According to r²SCAN+SOC, CuMnCr4Se8 [No. 216] has a spin magnetization of 0.64 T.
According to r²SCAN+rVV10, C8H18N2O4 [No. 2] has an electron band mass of 2.80 mₑ.
At the r²SCAN+U level, Li3Ni2PtO6 [C2/m] shows an EFG V_zz (Ni) of 0.50 ×10²¹ V/m², a quadrupole asymmetry parameter for nickel of 0.22, a Ni quadrupolar coupling constant C_Q (absolute value) of 1.96 MHz and a position of the highest-frequency peak in the nickel NQR spectrum of 0.987 MHz.
According to r2SCAN meta-GGA, Fe6Pd5Pt [No. 71] has an elastic stiffness C11 of 240 GPa, an elastic stiffness C12 of 144 GPa, an elastic stiffness C13 of 166 GPa, an elastic stiffness C22 of 276 GPa, an elastic stiffness C23 of 146 GPa and an elastic stiffness C33 of 240 GPa.
At the r²SCAN+rVV10 level, AgUBr6 [No. 5] shows a U spin moment magnitude (with SOC) of 1.11 Bohr magnetons.
At the HSE06 hybrid DFT level, CsGaVF6 [No. 149] shows a highest V on-site moment magnitude within atom-centered spheres of 2.29 Bohr magnetons.
At the r2SCAN meta-GGA level, K4HgNp3O12 [No. 229] shows a minimum Np–O interatomic distance of 1.92 Å, a minimum Hg–O interatomic distance of 2.35 Å and a minimum K–O interatomic distance of 3.02 Å.
At the r2SCAN meta-GGA level, KOsOF4 [No. 12] shows an EFG V_zz (K) of -1.93 ×10²¹ V/m², a quadrupole asymmetry parameter for potassium of 0.10, a K quadrupolar coupling constant C_Q (absolute value) of 2.82 MHz, a position of the highest-frequency peak in the potassium NQR spectrum of 1.41 MHz, an EFG V_zz (O) of 6.25 ×10²¹ V/m² and a quadrupole asymmetry parameter for oxygen of 0.02.
According to r²SCAN+U+rVV10, GaTiSnCl6 [C2] has a spin splitting between the valence band edges of 0.62 eV and an absolute difference between majority- and minority-spin CBM energies of 0.60 eV.
According to r²SCAN+SOC, NaSr3Y(PO4)3F [P-3] has a SOC-corrected r2SCAN band gap of 6.20 eV.
According to r2SCAN meta-GGA, Na3Tb2TmS6 [No. 12] has a m_h* along a of 0.79 mₑ, an effective mass of holes in the b direction of 0.79 mₑ and an effective mass of holes along c* of 2.7 mₑ.
According to r2SCAN meta-GGA, LiMgPdSn-type MnCoNiAl has an optical reflectivity R at 450 nm of 45 %, an optical reflectivity R at 550 nm of 51 %, an optical reflectivity R at 633 nm of 50 % and an optical reflectivity R at 650 nm of 49 %.
At the HSE06 hybrid DFT level, Sr2CrTiO6 [No. 12] shows a calculated lowest direct bandgap of 1.50 eV.
At the r2SCAN meta-GGA level, LaYPd2Ga2 [P-3m1] shows a palladium 4d occupation number per atom of 9.2, a band center ε_4d − E_F of occupied Pd states of -3.32 eV, a gallium 4s occupation number per atom of 1.2, a band center ε_4s − E_F of occupied Ga states of -6.38 eV, a gallium 4p occupation number per atom of 2.2 and a band center ε_4p − E_F of occupied Ga states of -2.12 eV.
At the r²SCAN+rVV10 level, C8H6AgN3O2 [P21/c] shows an EFG V_zz (Ag) of -19.0 ×10²¹ V/m² and a quadrupole asymmetry parameter for silver of 0.43.
At the r2SCAN meta-GGA level, In2Ga4O9 [P-3c1] shows a modulus of elasticity in shear of 84.1 GPa, a Young's modulus of 223 GPa, a Poisson's ratio σ of 0.32, a density ρ of 6.80 g cm⁻³, an inverse volume compressibility of 209 GPa and a Ranganathan–Ostoja-Starzewski anisotropy index of 0.42.
At the r2SCAN meta-GGA level, NaLi2AsS4 [No. 121] shows a minimum As–S interatomic distance of 2.17 Å, a minimum Li–S interatomic distance of 2.44 Å and a minimum Na–S interatomic distance of 2.94 Å.
According to r2SCAN meta-GGA, ZnInON [No. 26] has an avg. Bader charge (Zn) of 1.16 e, an avg. Bader charge (In) of 1.66 e, an avg. Bader charge (O) of -1.30 e and an avg. Bader charge (N) of -1.52 e.
At the r2SCAN meta-GGA level, CaPd2Sn2 [No. 12] shows a C_abs/V of a small sphere in water (400–700 nm) of 25 μm²/μm³ and a C_abs/V of a small sphere in water (700–1350 nm) of 6.2 μm²/μm³.
According to r2SCAN meta-GGA, Ba2SrPd2 [No. 127] has a real part of the dielectric constant at a wavelength of 633 nm of 2.8 and an imaginary part of the dielectric function at 633 nm of 14.
According to r²SCAN+rVV10, LiAg2Bi3Se6 [C2/m] has a minimum Li–Se interatomic distance of 2.81 Å, a minimum Ag–Se interatomic distance of 2.84 Å and a minimum Bi–Se interatomic distance of 2.90 Å.
At the r2SCAN meta-GGA level, La2Ni3 [No. 64] shows a lanthanum 5d occupation number per atom of 2.5, a band center ε_5d − E_F of occupied La states of -2.37 eV, a lanthanum 4f occupation number per atom of 0.2, a band center ε_4f − E_F of occupied La states of -1.83 eV, a nickel 3d occupation number per atom of 8.8 and a band center ε_3d − E_F of occupied Ni states of -1.95 eV.
At the r2SCAN meta-GGA level, La2Zn3GaAl4 [P-4m2] shows a lanthanum 5d occupation number per atom of 2.5, a band center ε_5d − E_F of occupied La states of -2.28 eV, a lanthanum 4f occupation number per atom of 0.2, a band center ε_4f − E_F of occupied La states of -1.67 eV, a zinc 3d occupation number per atom of 9.9 and a band center ε_3d − E_F of occupied Zn states of -7.75 eV.
At the r²SCAN+rVV10 level, LiIn2AsSe2 [No. 119] shows an effective mass of electrons in the (001) plane of 0.12 mₑ and an electron effective mass m_e* along the c direction of 0.13 mₑ.